* LaRhBN (space group P4/nmm): PBEsol density of states within about 0.2 eV of the Fermi energy 0.226 states/eV per atom, G_VRH 73.39 GPa, Young's modulus E in the Hill approximation 193.9 GPa, stiffness matrix element C11 244.6 GPa, stiffness matrix element C12 145.5 GPa, stiffness matrix element C13 133.4 GPa
* Y2ZnAl (space group Amm2): r2SCAN+SOC density of states within about 0.2 eV of the Fermi energy 0.899 states/eV per atom, mean carrier speed at the Fermi energy 2.850 10⁵ m/s
* ordered Zr0.5Ti0.5CoCuIn (space group P-4m2), -1.6% (110) biaxial strain: PBEsol density of states within about 0.2 eV of the Fermi energy 0.918 states/eV per atom, elastic strain energy 3.857 meV/atom, mean biaxial stress (tension positive) -2.462 GPa
* LaPd4Zn2 (space group I4/mmm): HSE12+SOC density of states within about 0.2 eV of the Fermi energy 0.297 states/eV per atom
* ordered Zr0.5Ti0.5Te2 (space group P2/m), +1.2% (100) biaxial strain: rVV10 density of states within about 0.2 eV of the Fermi energy 0.393 states/eV per atom, elastic strain energy 2.084 meV/atom, mean biaxial stress (tension positive) 0.981 GPa
* LaGa2Si2 (space group P-3m1): MS-B86bl density of states within about 0.2 eV of the Fermi energy 0.390 states/eV per atom
* tetra-auricupride (AuCu), -1.6% [001] uniaxial strain: revTPSS density of states within about 0.2 eV of the Fermi energy 0.292 states/eV per atom
* MoFe2ScN (space group P4/mmm), on the lattice of MoFe2GaN: mBEEF density of states within about 0.2 eV of the Fermi energy 0.479 states/eV per atom, degree of spin polarisation around EF -69.88 %, highest spin moment of any atom 2.141 μB
* orthorhombic palladium monosilicide, -2% (001) biaxial strain: PBEsol density of states within about 0.2 eV of the Fermi energy 0.278 states/eV per atom, elastic strain energy 8.566 meV/atom, mean biaxial stress (tension positive) -4.752 GPa
* FeIr3 (space group I4/mmm): OFR2 density of states within about 0.2 eV of the Fermi energy 0.885 states/eV per atom, mean carrier speed at the Fermi energy 3.912 10⁵ m/s, degree of spin polarisation around EF 9.83 %, highest spin moment of any atom 2.852 μB
* Pt2B (space group P63/mmc): LDA density of states within about 0.2 eV of the Fermi energy 0.573 states/eV per atom
* AgRuAu2 (space group I-4m2): r2SCAN density of states within about 0.2 eV of the Fermi energy 0.683 states/eV per atom, mean carrier speed at the Fermi energy 3.467 10⁵ m/s, degree of spin polarisation around EF -63.09 %, highest spin moment of any atom 2.127 μB
* AlHfZn4 (space group P6/mmm): r2SCAN density of states within about 0.2 eV of the Fermi energy 0.235 states/eV per atom, direction-averaged ωp 5.107 eV, Drude ħω_p (ab-plane component) 4.326 eV, ħω_p,c 6.388 eV, product of resistivity and electron mean free path, averaged over directions 15.64 10⁻¹⁶ Ω m², bulk resistivity × MFP, basal plane 20.16 10⁻¹⁶ Ω m²
* Co2NiSn4 (space group R-3m): r2SCAN density of states within about 0.2 eV of the Fermi energy 0.584 states/eV per atom
* MgNi2Si2 (space group I4/mmm): HSE06 density of states within about 0.2 eV of the Fermi energy 0.392 states/eV per atom
* HfNbSi2As2 (space group P4mm): WC density of states within about 0.2 eV of the Fermi energy 0.260 states/eV per atom
* TaTi2SiC4 (space group P3m1), -1.6% uniaxial strain along [0001]: r2SCAN density of states within about 0.2 eV of the Fermi energy 0.256 states/eV per atom, elastic strain energy 2.197 meV/atom, uniaxial tensile stress (negative in compression) -3.438 GPa
* dimanganese nitride (space group P63/mmc), at p = 4 GPa: LAK density of states within about 0.2 eV of the Fermi energy 0.865 states/eV per atom
* Ti2SnS5Te (space group P1): LDA density of states within about 0.2 eV of the Fermi energy 0.383 states/eV per atom
* Ni3Sn (space group I4/mmm): PBEsol density of states within about 0.2 eV of the Fermi energy 0.642 states/eV per atom, mean carrier speed at the Fermi energy 3.957 10⁵ m/s
* TaNb2Rh3 (space group P4/mmm): PBEsol density of states within about 0.2 eV of the Fermi energy 0.791 states/eV per atom, G_VRH 88.51 GPa, Young's modulus E in the Hill approximation 237.3 GPa, stiffness matrix element C11 403.9 GPa, stiffness matrix element C12 132.6 GPa, stiffness matrix element C13 188.8 GPa
* BaMg2Zn2 (space group C2/m): LAK density of states within about 0.2 eV of the Fermi energy 0.650 states/eV per atom
* Cd2AuAg (space group Fm-3m): HSEsol density of states within about 0.2 eV of the Fermi energy 0.220 states/eV per atom, mean carrier speed at the Fermi energy 16.57 10⁵ m/s
* Sc3S4 (space group I4/mmm), +1.6% biaxial strain in the (100) plane: r2SCAN+D3(BJ) density of states within about 0.2 eV of the Fermi energy 0.277 states/eV per atom, elastic strain energy 6.867 meV/atom, mean biaxial stress (tension positive) 3.390 GPa